Computed values

Task: estimate the harmonic transition-state theory on r2SCAN+rVV10//rev-vdW-DF2 result for Mo(acac)3 → Mo(acac)2 + acac (reactant and products adsorbed on Mo(110)) (acac: acetylacetonate) (remark: the same calculation in rev-vdW-DF2 missed its lab check on barriers; the barrier may be too low, as DFT didn't follow the whole path; an earlier saddle may be higher).
Answer: base-10 logarithm of the forward reaction rate constant in s⁻¹ at 200 °C -0.5, base-10 logarithm of the forward reaction rate constant in s⁻¹ at 300 °C 1.9, base-10 logarithm of the forward reaction rate constant in s⁻¹ at 400 °C 3.6, log10 k_b (s⁻¹ per site, unit coverages) at 300 °C -7.7 and common logarithm of the reaction probability per molecule striking the surface from the gas at 300 °C 0.0

Q: What does harmonic transition-state theory on optB88-vdW//rev-vdW-DF2 give for the surface reaction Me-amd(ads) + CH3OH(ads) → HMe-amd(ads) + CH3O(ads) on Ru(10-15) (HMe-amd: N,N'-dimethylacetamidine, Me-amd: N,N'-dimethylacetamidinate) (remark: the same calculation in rev-vdW-DF2 missed its lab check on barriers; no saddle, as the path falls straight to the products)?
A: The common logarithm of the rate constant of the forward reaction in s⁻¹ per site, at 200 °C and unit coverages is 8.8, the common logarithm of the rate constant of the forward reaction in s⁻¹ per site, at 300 °C and unit coverages is 9.3, the common logarithm of the rate constant of the forward reaction in s⁻¹ per site, at 400 °C and unit coverages is 9.6 and the log10 k_b (s⁻¹ per site, unit coverages) at 300 °C is 7.8.